Computed values

Crystal; Case; Theory; Remark; Result
CdZnTe₂(110)–Pt interface; -; r2SCAN with HSE06 band edges; "this method failed a lab check: a barrier's change between two contacts on one III–V crystal; this method failed a lab check: a barrier's change between two nitrides or other such compounds on Si or Ge"; "Ec − EF at the interface 0.68 eV; EF − Ev at the interface 0.80 eV"
Si(111)–Pd₃P interface; -; r2SCAN with HSE06 band edges; this method failed its lab check; "Ec − EF at the interface 0.64 eV; EF − Ev at the interface 0.48 eV"
Pt in place of Ni at the interface of NiSi2(110) on Si(110); 1.59×10¹⁴ per cm²; hybrid DFT (HSE06); "another sort of site lies lower; an idealized interface; the same calculation in r2SCAN failed its lab check"; "electron barrier height 0.47 eV; Schottky barrier height to p-type material, φBp 0.68 eV"
Pb(111) on CaF2(110) (fluorite structure); -; r2SCAN+rVV10 with HSE06 band edges; -; Ec − EF at the interface 4.26 eV
3C-SiC(001)–Y interface; -; r2SCAN with HSE06 band edges; this method failed its lab check; "Ec − EF at the interface 0.50 eV; EF − Ev at the interface 1.73 eV"
Ta₃N₅(011) (pseudobrookite structure) covered by Au(111); -; r2SCAN+rVV10 with HSE06 band edges; -; Ec − EF at the interface 0.29 eV
ZnO(0001)–ScIn₃ interface; -; r2SCAN with HSE06 band edges; this method failed its lab check; "Ec − EF at the interface -0.15 eV; EF − Ev at the interface 2.65 eV"
LaInO₃(100) (orthorhombic perovskite structure) covered by Re(0001); -; r2SCAN+rVV10 with HSE06 band edges; -; Ec − EF at the interface 1.15 eV